DFT results

Task: estimate the Meep, on r2SCAN result for γ-trititanium pentoxide (space group #15).
Answer: wire-grid polarisation extinction ratio for 248 nm light 23.7 dB and optical transmission through the wire-grid polarizer (WGP) at 248 nm 49 %

Q: What does G0W0@r2SCAN give for Y2AgAl3 (space group #8)?
A: The G0W0 electron lifetime at 2 eV is 6.0 fs, the electron inelastic mean free path λ at 2 eV in the G0W0 approximation is 2.1 nm, the electron inelastic mean free path λ at 5 eV in the G0W0 approximation is 0.6 nm, the quasihole lifetime at 2 eV from one-shot GW is 4.1 fs and the inelastic mean free path (IMFP) of 2 eV holes from G₀W₀ is 2.1 nm.

Q: What does r²SCAN give for Pr5Si4 (space group #92) (remark: 4f moments left out)?
A: The net magnetic moment μ is 0.22 μ_B/atom.

Q: What does r²SCAN give for Na2Ca2TeO6 (space group #12)?
A: The net magnetic moment μ is 0.00 μ_B/atom.